According to HSE06 on r2SCAN geometries, an O atom (of a hydroxyl; neighbours Ga at 1.94 Å (which has 4 O), In at 2.29 Å (5 O), In at 2.59 Å (6 O); H at 0.976 Å; 0.98 Å from the defect) at an O vacancy holding two H (charge +2; as one H on metal and a hydroxyl; the missing O was bonded to 2 In, 1 Ga and 1 Zn; nearest metals Ga at 1.9 Å, Zn at 2.1 Å, In at 2.3 Å, In at 2.5 Å and Zn at 3.3 Å) in amorphous InGaZnO4 cooled from the melt at 3 K/ps (remark: such values missed their lab check; a learned potential made the glass; the sign means little, as η is near 1) has a quadrupole coupling C_Q of ¹⁷O of -5.67 MHz and a field-gradient asymmetry η of 0.90.